Simulation summary

Crystal, Symmetry, Case, Theory, Remark, ¹⁷⁷Hf HFC principal value Aii (lowest in magnitude) [MHz], ¹⁷⁷Hf HFC principal value Aii (second largest in magnitude) [MHz], Largest-magnitude principal value of the ¹⁷⁷Hf hyperfine tensor [MHz]
monoclinic HfO2, P21/c, "interstitial Ir, charge 0, spin 1/2, about C1 symmetry, nucleus: Hf with 7 O at 2.11 to 2.25 Å and 1 Ir at 2.51 Å, 2.51 Å from the atom with the most spin", HSE06, hardly checked against measurements for such a metal; this charge is never the stable one; the isotropic part lacks core polarization, -11.3, -11.5, -13.9
HfZrO4, Pc, "Al on Zr's site next to Al on Zr's site, polar orthorhombic phase, Hf and Zr in alternate (001) planes, charge -1, spin 1/2, about C1 symmetry, nucleus: Hf with 7 O at 2.06 to 2.33 Å, 3.48 Å from the atom with the most spin", HSE06, this charge is never the stable one; the isotropic part lacks core polarization, -4.20, -4.97, -5.09